{"compound": "Ag5Pd6Sb", "space_group": "Immm, no. 71", "system": "(012) surface plane", "method": "DFT-r2SCAN", "specific surface energy [J m-2]": 1.29}
{"compound": "mercury pyroantimonate pyrochlore", "system": "(110) surface plane", "method": "DFT-PBEsol", "specific surface energy [J m-2]": 1.32}
{"compound": "Cu2VO7P", "space_group": "Cc, no. 9", "system": "(021) surface plane", "method": "r2SCAN+U+rVV10", "specific surface energy [J m-2]": 0.87}
{"compound": "ZnHf3O", "space_group": "Cmcm, no. 63", "system": "(130) surface plane", "method": "DFT-r2SCAN", "specific surface energy [J m-2]": 1.74}